DFT results

## film of ScS(100) on Mg3Sb2(10-11)
r2SCAN+rVV10 results
remark: this method failed a lab check: work of separation
work of separation: 0.595 J/m²

## film of Ba3V2O8(0001) on trigonal La2O3(0001)
r2SCAN+rVV10 results
work of separation: 0.665 J/m²
shortest distance across: 2.51 Å
interface dipole: -1.74 eV

## film of rock-salt NbN(100) on Bi2Se3O10(110)
r2SCAN+rVV10 results
remark: this method failed a lab check: work of separation
work of separation: 1.43 J/m²

## film of TiC(100) on Ba3In2O6(001)
r2SCAN+rVV10 results
remark: this method failed a lab check: work of separation
work of separation: 1.17 J/m²

## I4/mmm In(001) on P4/nmm ZrSiSe(001)
r2SCAN+rVV10 results
work of separation: 0.519 J/m²
shortest distance across: 2.91 Å
contact potential: -0.971 eV

## film of CoPt(101) on W5Si3(101)
r2SCAN+rVV10 results
work of separation: 4.37 J/m²
shortest distance across: 2.34 Å
contact potential: 0.253 eV

## film of HfSe2(0001) on Si(100), lattice match 3
r2SCAN+rVV10 results
work of separation: 0.365 J/m²
shortest distance across: 2.53 Å
interface dipole: 0.158 eV

## Fm-3m LaTe(100) on P4/nmm PbClF(001)
r2SCAN+rVV10 results
remark: this method failed a lab check: work of separation
work of separation: 0.438 J/m²

## film of Al(111) on Cu3Ge(100)
r2SCAN+rVV10 results
work of separation: 2.26 J/m²
shortest distance across: 2.44 Å
contact potential: -0.715 eV

## Fm-3m Ca(111) on P-31m Ta2N(0001)
r2SCAN+rVV10 results
work of separation: 2.31 J/m²
shortest distance across: 2.21 Å
contact potential: -1.79 eV

## P-31m Ta2N(10-10) on F-43m BeS(110)
r2SCAN+rVV10 results
remark: this method failed a lab check: work of separation
work of separation: 1.98 J/m²

## R-3m CuCrO2(1-102) on Fm-3m PbS(100)
r2SCAN+rVV10 results
work of separation: 0.827 J/m²
shortest distance across: 2.61 Å
interface dipole: 0.577 eV

## Im-3m Nb(110) on I-4 ZnAl2Se4(100)
r2SCAN+rVV10 results
remark: this method failed a lab check: work of separation
work of separation: 1.88 J/m²

## Y2SiO5(001) covered by Pt(111)
r2SCAN+rVV10 results
remark: this method failed a lab check: a work of adhesion's change between two substrates
work of separation: 1.13 J/m²
work of adhesion (at most twice the metal's surface energy): 1.13 J/m²
contact angle: 118 degrees

## film of AuSn(10-11) on BeF2(10-11)
r2SCAN+rVV10 results
remark: this method failed a lab check: work of separation
work of separation: 0.431 J/m²

## P63/mmc YCuO2(10-10) on I4/mmm Ba2HfS4(001)
r2SCAN+rVV10 results
work of separation: 0.556 J/m²
shortest distance across: 2.66 Å
interface dipole: 0.530 eV

## P63mc CdS(10-10) on I41/amd HfSiO4(100)
r2SCAN+rVV10 results
work of separation: 0.383 J/m²
shortest distance across: 2.42 Å
interface dipole: 0.643 eV

## film of hexagonal Si3N4(10-10) on GdScO3(001)
r2SCAN+rVV10 results
work of separation: 2.37 J/m²
shortest distance across: 1.65 Å
interface dipole: 2.19 eV

## film of SrSn2As2(0001) on TiN(100), lattice match 2
r2SCAN+rVV10 results
work of separation: 0.606 J/m²
shortest distance across: 2.96 Å
contact potential: 1.02 eV

## two-layer SnS
r2SCAN+rVV10 results
work of separation: 0.482 J/m²
shear stiffness: 50.6 GPa/nm
gap between the layers' outermost nuclei: 2.69 Å

## film of Ti3AlN(100) on SrHg(110)
r2SCAN+rVV10 results
work of separation: 1.75 J/m²
shortest distance across: 2.87 Å
contact potential: 1.28 eV

## film of CoSi(111) on Ti2N(210)
r2SCAN+rVV10 results
work of separation: 4.29 J/m²
shortest distance across: 1.93 Å
contact potential: 0.847 eV

## Mo2N(101) covered by Sn(100)
r2SCAN+rVV10 results
work of separation: 2.16 J/m²
work of adhesion (at most twice the metal's surface energy): 1.19 J/m²
contact angle: 0 degrees
spacing: 1.87 Å

## film of Ir2P(110) on tetragonal PbTiO3(100)
r2SCAN+rVV10 results
remark: this method failed a lab check: work of separation
work of separation: 1.18 J/m²